DFT results

Crystal & Symmetry & Theory & Mean atomic volume [Å³/atom] \\
\hline
YPd2Cd & Fm-3m & r²SCAN & 19.1 \\